Calculated properties

## Be2Th3Si3F (P-62m)
r2SCAN results
calculated bandgap: 0.00 eV

## TiLi2O3 (Pmmn)
HSE06 results
calculated bandgap: 4.35 eV

## Ba4LiN2F3 (C2/m)
HSE06 results
calculated bandgap: 2.31 eV

## MgLi2O2 (P-3m1)
DD-RSH-CAM results
calculated bandgap: 9.06 eV